H2* → 2 H* on Si-terminated tetragonal WSi2(112) with 9.6 N atoms per nm² preadsorbed, slab area 1.24 × 10⁻¹⁴ cm² per cell | rev-vdW-DF2 (remark: the layer has a lower arrangement that the search missed; the surface itself rearranges; counts from the reactant's rearranged layer; the top may be too high, as its layer is in a higher form than the reactant's; may include a further rebuilding of the surface) | transition-state H–H bond length for the bond being broken: 1.10 Å | magnitude of the TS imaginary frequency with the slab atoms held fixed: 1310 cm^-1 | total net Bader charge of the adsorbed species in the TS geometry: -0.41 e | zero-point energy contribution to the forward activation barrier: -0.01 eV